Calculated properties

| formula | symmetry | theory | result |
|---|---|---|---|
| CuPbPuS3 | P21/m | r²SCAN | mean Bader charge (Pb) 1.12 e; mean Bader charge (Cu) 0.42 e; mean Bader charge (Pu) 1.77 e; mean Bader charge (S) -1.11 e |
| DyNiP | P63/mmc | r²SCAN | electrons per atom (filled shells, Dy 5d) 2.2; electrons per atom (filled shells, Ni 3d) 8.9; band centre from the Fermi level (filled shells, Ni 3d) -2.08 eV; electrons per atom (filled shells, P 3p) 3.9; band centre from the Fermi level (filled shells, P 3p) -3.95 eV |
| SiTaTc | P-62m | r²SCAN | states at the Fermi level 0.68 per eV per atom |
| Cu2NiSe4Sn | P1 | r²SCAN | distance to the next valence band of its spin 0.03 eV |
| BiIn2Se4 | Imma | HSE | calculated band gap 0.0 eV |
| Eu3O6Tc | R-3 | r²SCAN | resistivity times mean free path along worst axis 122 ×10⁻¹⁶ Ω m²; spin polarisation of current 100 % |
| Ba2Ta3WO12 | R-3m | r²SCAN+U | hole mass (in the ab plane) 16 m_e; hole mass (along c) 30 m_e |
| BaO4Tl2 | Fd-3m | r²SCAN | volume 18 Å³/atom |
| I6Li3Sc | C2 | r²SCAN shifted to the HSE06 gap + SOC | refractive index at long wavelengths 2.09; electronic permittivity 4.35; refractive index at 589 nm 2.19; birefringence at long wavelengths 0.020; birefringence at 589 nm 0.028; Abbe number 13 |
| AgCoTi2 | P4/mmm | r²SCAN | absorption of a small sphere in water (400 to 700 nm) 14 μm²/μm³; absorption of a small sphere in water (700 to 1350 nm) 6.3 μm²/μm³ |
| GaNb2Ni9 | P4/mmm | r²SCAN | electrons per atom (filled shells, Ga 4p) 2.7; band centre from the Fermi level (filled shells, Ga 4p) -4.53 eV |
| O9Rb6Te2 | C2/c | r²SCAN + SOC | valence spin splitting 0.00 meV; valence spin splitting coefficient α 0.00 eV Å; conduction spin splitting 0.00 meV; conduction spin splitting coefficient α 0.00 eV Å |